Within DFT-r2SCAN, a MoZr5N6(10-1) slab (C2/m, No. 12) (remark: on (10−1), with the saddle 0.71 eV below the gas) is found to have a ΔE‡_diss from H2O(g) (r²SCAN) of 0.00 eV. The (110) surface of Ni5Zn8 (I-43m) was studied in DFT-r2SCAN (remark: on (110), next to Ni), where its ΔE‡_diss from H2O(g) (r²SCAN) equals 0.29 eV, its r²SCAN barrier height ΔE‡ for dissociating adsorbed H2O equals 0.74 eV, its transition-state (TS) energy for H2O splitting at the r2SCAN level equals 0.29 eV and its energy of dissociatively adsorbed H2O with adjacent fragments, using the r²SCAN functional equals -1.03 eV. a Ni6BP2(10-10) slab (P-62m, No. 189) was studied in DFT-r2SCAN (remark: on (10−10), next to Ni), where its ΔE‡_diss from H2O(g) (r²SCAN) equals 0.28 eV, its r²SCAN barrier height ΔE‡ for dissociating adsorbed H2O equals 0.83 eV, its transition-state (TS) energy for H2O splitting at the r2SCAN level equals 0.28 eV and its energy of dissociatively adsorbed H2O with adjacent fragments, using the r²SCAN functional equals -0.78 eV.